Calculated properties

## a free-standing (101) film of 12 cation layers cut from polar orthorhombic (Pca21) Hf0.5Zr0.5O2, polar axis c, Hf and Zr in alternate planes, 1×2 cell, with 1 × (O²⁻ added on the positive face and O²⁻ taken off on the negative face) per 74 Å² cell
r²SCAN+rVV10 results
remark: not checked against measurements
vacuum level at the polarization's positive face minus that at its negative face: 0.65 eV